First-principles data

At the r2SCAN level, tetragonal hafnium rhodium silicide HfRh5Si in P4/mmm shows an imaginary part of the interband dielectric function at 3 eV of 22 and an imaginary part of the interband dielectric function at 5 eV of 9.4.
At the r2SCAN level, ScTi4Fe5 in P4/mmm shows an imaginary part of the interband dielectric function at 3 eV of 31 and an imaginary part of the interband dielectric function at 5 eV of 11.
At the r2SCAN level, tetragonal cobalt ruthenium indium carbide Co2RuInC in P4/mmm shows an imaginary part of the interband dielectric function at 3 eV of 11 and an imaginary part of the interband dielectric function at 5 eV of 13.
At the r2SCAN level, orthorhombic Mg-Pd-Al compound MgPdAl3 in Pnma shows an imaginary part of the interband dielectric function at 0.5 eV of 77, an imaginary part of the interband dielectric function at 0.75 eV of 89, an imaginary part of the interband dielectric function at 1 eV of 59, an imaginary part of the interband dielectric function at 1.25 eV of 42, an imaginary part of the interband dielectric function at 1.5 eV of 33 and an imaginary part of the interband dielectric function at 2 eV of 28.
According to r2SCAN, MgTiRhPd in F-43m has an imaginary part of the interband dielectric function at 0.5 eV of 76, an imaginary part of the interband dielectric function at 0.75 eV of 42, an imaginary part of the interband dielectric function at 1 eV of 19, an imaginary part of the interband dielectric function at 1.25 eV of 20, an imaginary part of the interband dielectric function at 1.5 eV of 18 and an imaginary part of the interband dielectric function at 2 eV of 16.
According to r2SCAN, C15 HfCr2 has an imaginary part of the interband dielectric function at 3 eV of 18 and an imaginary part of the interband dielectric function at 5 eV of 8.7.
According to r2SCAN, Sc4IrGa12 in Im-3m has an imaginary part of the interband dielectric function at 0.5 eV of 104, an imaginary part of the interband dielectric function at 0.75 eV of 74, an imaginary part of the interband dielectric function at 1 eV of 40, an imaginary part of the interband dielectric function at 1.25 eV of 43, an imaginary part of the interband dielectric function at 1.5 eV of 37 and an imaginary part of the interband dielectric function at 2 eV of 20.
According to r2SCAN, Mn2Co2Ni2InGa in P-4m2 has an imaginary part of the interband dielectric function at 0.5 eV of 16, an imaginary part of the interband dielectric function at 0.75 eV of 5.4, an imaginary part of the interband dielectric function at 1 eV of 6.6, an imaginary part of the interband dielectric function at 1.25 eV of 10, an imaginary part of the interband dielectric function at 1.5 eV of 14 and an imaginary part of the interband dielectric function at 2 eV of 21.
According to r2SCAN, orthorhombic CaLa2PdIn3Ge2 in Amm2 has an imaginary part of the interband dielectric function at 0.5 eV of 22, an imaginary part of the interband dielectric function at 0.75 eV of 23, an imaginary part of the interband dielectric function at 1 eV of 25, an imaginary part of the interband dielectric function at 1.25 eV of 27, an imaginary part of the interband dielectric function at 1.5 eV of 30 and an imaginary part of the interband dielectric function at 2 eV of 25.
According to r2SCAN, Hf4AuGa3 in Pmm2 has an imaginary part of the interband dielectric function at 3 eV of 9.7 and an imaginary part of the interband dielectric function at 5 eV of 9.6.
According to r2SCAN, orthorhombic titanium nickel arsenide Ti4Ni2As3 in Amm2 has an imaginary part of the interband dielectric function at 0.5 eV of 66, an imaginary part of the interband dielectric function at 0.75 eV of 40, an imaginary part of the interband dielectric function at 1 eV of 40, an imaginary part of the interband dielectric function at 1.25 eV of 36, an imaginary part of the interband dielectric function at 1.5 eV of 26 and an imaginary part of the interband dielectric function at 2 eV of 18.
At the r2SCAN level, orthorhombic Sr-La-Au compound SrLaAu10 in Pmmm shows an imaginary part of the interband dielectric function at 0.5 eV of 78, an imaginary part of the interband dielectric function at 0.75 eV of 43, an imaginary part of the interband dielectric function at 1 eV of 21, an imaginary part of the interband dielectric function at 1.25 eV of 14, an imaginary part of the interband dielectric function at 1.5 eV of 12 and an imaginary part of the interband dielectric function at 2 eV of 10.
According to r2SCAN, orthorhombic Ca-Mg-Cu compound CaMg7Cu5 in Imm2 has an imaginary part of the interband dielectric function at 3 eV of 6.9 and an imaginary part of the interband dielectric function at 5 eV of 2.7.
According to r2SCAN, ThGa2 in I41/amd has an imaginary part of the interband dielectric function at 3 eV of 16 and an imaginary part of the interband dielectric function at 5 eV of 9.4.
According to r2SCAN, tetragonal Mo-Pd-Pt compound MoPd3Pt4 in I4/mmm has an imaginary part of the interband dielectric function at 3 eV of 17 and an imaginary part of the interband dielectric function at 5 eV of 5.0.
According to r2SCAN, Sr2Cu2Sn in Immm has an imaginary part of the interband dielectric function at 0.5 eV of 23, an imaginary part of the interband dielectric function at 0.75 eV of 22, an imaginary part of the interband dielectric function at 1 eV of 21, an imaginary part of the interband dielectric function at 1.25 eV of 29, an imaginary part of the interband dielectric function at 1.5 eV of 31 and an imaginary part of the interband dielectric function at 2 eV of 18.
According to r2SCAN+rVV10, monoclinic K-Pd-Bi compound KPd2Bi2 in C2/m has an imaginary part of the interband dielectric function at 3 eV of 6.9 and an imaginary part of the interband dielectric function at 5 eV of 7.3.
According to r2SCAN, monoclinic hafnium nickel silicide Hf2NiSi in P21/m has an imaginary part of the interband dielectric function at 3 eV of 11 and an imaginary part of the interband dielectric function at 5 eV of 9.1.
At the r2SCAN level, ScAg2Zn6 in Immm shows an imaginary part of the interband dielectric function at 3 eV of 11 and an imaginary part of the interband dielectric function at 5 eV of 5.8.
At the r2SCAN+rVV10 level, orthorhombic NbNiTeSe in Pmna shows an imaginary part of the interband dielectric function at 3 eV of 12 and an imaginary part of the interband dielectric function at 5 eV of 7.4.
At the r2SCAN level, orthorhombic Ca-Ag-Al compound Ca2Ag4Al5 in Immm shows an imaginary part of the interband dielectric function at 0.5 eV of 63, an imaginary part of the interband dielectric function at 0.75 eV of 60, an imaginary part of the interband dielectric function at 1 eV of 50, an imaginary part of the interband dielectric function at 1.25 eV of 32, an imaginary part of the interband dielectric function at 1.5 eV of 22 and an imaginary part of the interband dielectric function at 2 eV of 16.
According to r2SCAN, orthorhombic Mg-In compound Mg4In3 in Immm has an imaginary part of the interband dielectric function at 0.5 eV of 65, an imaginary part of the interband dielectric function at 0.75 eV of 44, an imaginary part of the interband dielectric function at 1 eV of 47, an imaginary part of the interband dielectric function at 1.25 eV of 34, an imaginary part of the interband dielectric function at 1.5 eV of 34 and an imaginary part of the interband dielectric function at 2 eV of 25.
At the r2SCAN level, monoclinic La-Ir-Cu compound La4IrCu in P21/m shows an imaginary part of the interband dielectric function at 3 eV of 10 and an imaginary part of the interband dielectric function at 5 eV of 7.2.
According to r2SCAN, orthorhombic Sr-Cu-In compound SrCu10In in Pmmm has an imaginary part of the interband dielectric function at 3 eV of 8.0 and an imaginary part of the interband dielectric function at 5 eV of 4.3.
At the r2SCAN level, ScAuZn4 in P6/mmm shows an imaginary part of the interband dielectric function at 3 eV of 13 and an imaginary part of the interband dielectric function at 5 eV of 7.2.
According to r2SCAN, tetragonal scandium ruthenium germanide ScRu4Ge3 in I4/mmm has an imaginary part of the interband dielectric function at 0.5 eV of 9.6, an imaginary part of the interband dielectric function at 0.75 eV of 4.7, an imaginary part of the interband dielectric function at 1 eV of 5.3, an imaginary part of the interband dielectric function at 1.25 eV of 11, an imaginary part of the interband dielectric function at 1.5 eV of 14 and an imaginary part of the interband dielectric function at 2 eV of 16.
At the r2SCAN+rVV10 level, BaPtAuBiSb in P21/m shows an imaginary part of the interband dielectric function at 3 eV of 12 and an imaginary part of the interband dielectric function at 5 eV of 8.3.
At the r2SCAN level, UReB3 in P63/mmc shows an imaginary part of the interband dielectric function at 3 eV of 20 and an imaginary part of the interband dielectric function at 5 eV of 10.
According to r2SCAN, hexagonal Y-Pd-Zn compound YPd2Zn in P63/mmc has an imaginary part of the interband dielectric function at 0.5 eV of 74, an imaginary part of the interband dielectric function at 0.75 eV of 56, an imaginary part of the interband dielectric function at 1 eV of 38, an imaginary part of the interband dielectric function at 1.25 eV of 25, an imaginary part of the interband dielectric function at 1.5 eV of 14 and an imaginary part of the interband dielectric function at 2 eV of 8.6.
At the r2SCAN level, tetragonal Sr-Mg-Au-Sn compound Sr2MgAu3Sn4 in P-4m2 shows an imaginary part of the interband dielectric function at 0.5 eV of 67, an imaginary part of the interband dielectric function at 0.75 eV of 28, an imaginary part of the interband dielectric function at 1 eV of 17, an imaginary part of the interband dielectric function at 1.25 eV of 16, an imaginary part of the interband dielectric function at 1.5 eV of 14 and an imaginary part of the interband dielectric function at 2 eV of 15.
According to r2SCAN, tetragonal strontium silver aluminum germanide SrAgAlGe2 in I-4m2 has an imaginary part of the interband dielectric function at 0.5 eV of 26, an imaginary part of the interband dielectric function at 0.75 eV of 22, an imaginary part of the interband dielectric function at 1 eV of 21, an imaginary part of the interband dielectric function at 1.25 eV of 16, an imaginary part of the interband dielectric function at 1.5 eV of 20 and an imaginary part of the interband dielectric function at 2 eV of 17.
At the r2SCAN level, monoclinic barium strontium lanthanum oxide Ba2SrLaO4 in P2/m shows an imaginary part of the interband dielectric function at 3 eV of 0.34 and an imaginary part of the interband dielectric function at 5 eV of 1.2.